First-principles data

Compound	Space group	Case	Method	Result
triclinic C18H16Cl2	P-1, triclinic	-	r²SCAN+rVV10	C 2p orbital occupancy per atom 3.1; H 1s orbital occupancy per atom 0.7; normalized first moment of the occupied H 1s projected density of states about the VBM -5.51 eV; Cl 3p orbital occupancy per atom 5.1; normalized first moment of the occupied Cl 3p projected density of states about the VBM -3.25 eV
tetragonal Cs3Li2GaMo4O16	I-42d, tetragonal	-	r²SCAN	E_above_hull 2 meV/atom; energy of cohesion 5.18 eV/atom; mass density 4.11 g/cc
orthorhombic CsTbSiS4	P212121, orthorhombic	-	r²SCAN+rVV10	V_zz(Cs) 6.88 ×10²¹ V/m²; asymmetry parameter η of the Cs EFG tensor 0.29; Cs NQCC (absolute value) 0.571 MHz; frequency of the uppermost Cs NQR line 0.121 MHz; V_zz(Si) -1.16 ×10²¹ V/m²; asymmetry parameter η of the Si EFG tensor 0.56
trigonal Ti3P2S8	P-3m1, trigonal	-	r²SCAN+rVV10	net magnetic moment μ 0.2 μ_B/atom
triclinic Sc2Te5O13	P-1, triclinic	-	r²SCAN+rVV10	average electron effective mass 1.80 mₑ
CoRhAsO6	P-31c	-	r²SCAN+U	average Co Bader charge 1.56 e; average Rh Bader charge 1.75 e; average As Bader charge 2.84 e; average O Bader charge -1.03 e
trigonal TiRhZn	P-3m1, trigonal	-	r²SCAN	worst-axis ρ_0λ 22.5 ×10⁻¹⁶ Ω m²
CsK2TlI4	P2/m	-	r²SCAN+rVV10	m*_DOS (electrons) 0.71 mₑ; conduction band effective density of states N_c at 300 K 1.5e+19 per cm³; energy difference between the first and second conduction bands 0.65 eV; m_h* 2.8 mₑ; density-of-states mass m_d* for holes 4.8 mₑ; valence band effective density of states N_v at 300 K 2.6e+20 per cm³
monoclinic Ca3Mg7Zn4	C2/m, monoclinic	-	r²SCAN	worst-axis ρ_0λ 19.3 ×10⁻¹⁶ Ω m²
Sr4CoMn2O9	P1	-	HSE06	calculated minimum direct band gap 3.59 eV
orthorhombic Ag2Ga3Sn	Cmcm, orthorhombic	119Sn Mössbauer spectroscopy	r²SCAN	tin isomer shift referenced to SnO2 or CaSnO3 2.55 mm/s; nuclear quadrupole splitting of Sn 0.75 mm/s; V_zz(Sn) -9.04 ×10²¹ V/m²; asymmetry parameter η of the Sn EFG tensor 0.09
orthorhombic Sr2Mg5Au3	Cmc21, orthorhombic	-	r²SCAN	worst-axis ρ_0λ 34.7 ×10⁻¹⁶ Ω m²
orthorhombic HfZr2Ni	Cmcm, orthorhombic	-	r²SCAN	D(E_F) with spin-orbit interaction 1.08 per eV per atom; cohesive energy with SOC 5.67 eV/atom
orthorhombic Co2OF3	Imma, orthorhombic	-	HSE06	calculated E_gap 2.4 eV
cubic LiSr2IO6	Fm-3m, cubic	-	r²SCAN	volume 12 A^3/atom
tetragonal MgRh2CuB	P4/mmm, tetragonal	-	r²SCAN	⟨ε_2^inter⟩ (800–2500 nm) 43